Simulation summary

compound	symmetry	system	experiment	theory	remark	result
LaAgTa2O7	I-4m2	-1% uniaxial strain along [110]	-	optB88-vdW	-	hole mass (harmonic mean over directions) 3.843 m_e
MnFe2Co2	Fmmm	+0.75% biaxial strain in the (001) plane	-	PBEsol	-	density of states within about 0.2 eV of the Fermi level 1.248 states/eV per atom; spin polarisation near the Fermi level 5.19 %; largest spin moment on one atom 2.385 μB; mean in-plane stress, positive in tension 2.670 GPa
3R-MoS2	-	+1.5% shear strain between [0001] and [11-20]	MoS2 (P63/mmc): electron mass 0.85 m_e (approximate, electron-doped surface layer, density of order 1e13 cm-2, ARPES)	GFN1-xTB (tight binding)	doubtful: it relaxed to a cell whose proportions differ from the given one's by over 8%	mean electron effective mass 0.79 m_e
Fe5Co4Pd	P4/mmm	-	-	vdW-DF-C09	-	largest spin moment on one atom 2.920 μB
MoSeTe	P-3m1, no. 164	-	-	PBE	doubtful: it includes the strain energy of another functional's geometry	formation energy -0.4 eV/atom
Sn2HfZrO6	Fm-3m	-	-	PBEsol	-	volume 14 Å³/atom
ScGaMgO4	R3m, no. 160	+3% biaxial strain in the (10-10) plane	-	PBE	doubtful	hole mass (harmonic mean over directions) 1.494 m_e
BaSrTi2O6	Amm2, no. 38	-	Ba0.5Sr0.5TiO3 (alloy, Pm-3m): electronic permittivity 5.48 (298 K, square of refractive index, film deposited at 50% OMR, refractive index squared), refractive index 2.45 (film, at 470 nm, 298 K)	PBEsol	-	lowest optical phonon at the zone centre (negative if imaginary) -50.86 cm⁻¹; mean electronic relative permittivity 6.172; long-wavelength refractive index (mean over directions) 2.484